Relaxed structures from a DFT study of Si on Zr's site next to interstitial O in ZrO2 (P21/c)

They can include metastable forms, forms that only their symmetry keeps from distorting, and reference structures, such as a clean host or a free molecule. Many lattices were held, and may come from another functional. Learned potentials proposed many of the starting structures, and made any amorphous part.

A supercell with the defect (97 O, 1 Si and 47 Zr atoms, charge -1, net moment 1 μB), relaxed in HSE06:
145
Lattice="-4.2917 -10.4497 -5.2508 4.2917 -10.4497 5.2508 -11.1685 5.2249 5.2802" pbc="T T T"
Zr -3.437 -10.17 -3.719
O -4.971 -9.091 -2.756
O -4.505 -11.775 -2.493
O -4.493 -6.562 -2.496
O -7.746 -9.548 -1.878
O -2.631 -9.524 -1.862
O -2.619 -14.767 -1.837
O -2.593 -4.313 -1.819
Zr -6.073 -10.664 -1.516
Zr -6.072 -5.458 -1.513
Zr -3.81 -13.27 -1.089
Zr -8.978 -8.086 -1.115
Zr -3.818 -8.053 -1.092
O -2.089 -17.402 -0.819
O -7.271 -12.149 -0.776
O -7.162 -7.015 -0.843
O -2.102 -6.935 -0.78
O -2.127 -12.145 -0.741
O -12.469 -6.782 -0.686
O -9.64 -6.176 -0.344
O -10.387 -9.33 -0.22
O -0.241 -19.617 -0.125
O -5.38 -14.401 -0.132
O -5.357 -9.193 -0.12
O -0.219 -9.167 -0.101
O -5.387 -3.971 -0.093
O -10.643 -3.909 -0.117
O -0.127 -3.944 -0.124
O -0.254 -14.392 -0.044
O -4.936 -11.719 0.14
O -4.902 -6.496 0.146
O 0.152 -11.729 0.298
O -8.159 -8.752 0.749
O -3.062 -13.957 0.788
O -3.024 -8.753 0.79
O -8.251 -3.569 0.796
O -13.37 -3.52 0.806
O -3.027 -3.525 0.801
Si -12.259 -7.254 0.881
Zr -1.352 -18.046 1.079
Zr -6.512 -12.806 1.111
Zr -6.496 -7.628 1.096
Zr -1.322 -7.606 1.1
O -10.653 -7.076 1.115
Zr -11.636 -2.405 1.123
Zr -6.556 -2.438 1.127
Zr -1.335 -2.377 1.11
Zr -1.356 -12.856 1.174
Zr -4.235 -15.466 1.49
Zr 0.909 -15.453 1.548
Zr -9.445 -10.151 1.541
Zr -4.239 -10.229 1.543
Zr -4.25 -5.008 1.543
Zr 0.945 -5.001 1.539
Zr -4.254 0.217 1.522
Zr 0.904 -10.229 1.558
Zr -9.521 -5.177 1.581
O -2.516 -16.544 1.802
O -2.53 -6.128 1.841
O -7.71 -0.914 1.847
O -2.535 -0.908 1.832
O -7.723 -11.351 1.853
O -2.551 -11.355 1.887
O -12.897 -6.164 1.907
O -7.736 -6.183 1.863
O -5.81 -14.34 2.493
O -5.786 -9.101 2.502
O -0.651 -9.085 2.517
O -10.999 -3.875 2.53
O -5.81 -3.893 2.521
O -0.641 -3.869 2.486
O -5.811 1.328 2.467
O -5.355 -17.049 2.574
O -0.645 -14.33 2.555
O -10.896 -9.199 2.699
O -0.162 -6.53 2.704
O -10.524 -11.829 2.774
O -5.375 -11.803 2.765
O -0.224 -11.787 2.84
O -5.367 -6.559 2.758
O -5.366 -1.356 2.775
O -10.501 -1.34 2.772
O -10.361 -6.284 3.241
O -3.48 -14.783 3.395
O -8.618 -14.722 3.384
O 1.677 -9.566 3.435
O -3.478 -9.545 3.436
O -8.536 -9.444 3.388
O -8.579 -4.266 3.388
O -3.469 -4.316 3.417
O -8.618 0.946 3.441
Zr -6.866 -15.814 3.609
Zr -6.944 -10.662 3.729
Zr -6.945 -5.45 3.732
Zr -1.761 -5.432 3.708
Zr -1.787 -10.684 3.771
Zr -12.027 -10.615 3.759
Zr -12.071 -0.24 3.751
Zr -6.901 -0.243 3.752
Zr -12.077 -5.434 3.865
Zr 0.494 -8.041 4.14
Zr -9.872 2.381 4.096
Zr -9.83 -13.273 4.165
Zr -4.689 -13.321 4.203
Zr 0.471 -13.29 4.187
Zr -9.854 -8.051 4.191
Zr -4.686 -8.053 4.158
Zr -9.805 -2.855 4.152
Zr -4.691 -2.836 4.171
O -2.993 -12.182 4.491
O 2.198 -12.173 4.472
O -8.156 -12.118 4.499
O -8.096 -6.931 4.521
O -2.97 -6.924 4.454
O -8.134 -1.702 4.495
O -6.233 -9.179 5.144
O -1.083 -9.181 5.122
O -6.249 -3.971 5.148
O -0.615 -6.489 5.294
O -10.936 -11.701 5.406
O -5.794 -11.717 5.398
O -0.667 -11.74 5.42
O -5.771 -6.501 5.395
O -10.937 -1.252 5.398
O -5.79 -1.339 5.418
O -10.934 3.972 5.404
O -3.906 -8.749 6.043
O 1.236 -8.726 6.031
O -3.89 -3.541 6.033
O -9.051 -8.759 6.057
O -9.063 -3.524 6.065
O -8.947 1.884 6.09
Zr -2.185 -7.629 6.31
Zr -7.359 -7.614 6.354
Zr -7.351 -2.392 6.382
Zr -5.102 -10.236 6.779
Zr -5.117 -4.996 6.776
O -8.558 -11.36 7.139
O -3.441 -6.167 7.113
O -8.556 -6.138 7.135
O -8.529 -0.846 7.082
O -6.676 -9.115 7.769
O -6.688 -3.911 7.774
O -6.217 -6.579 8.018
Zr -7.788 -5.446 9.007
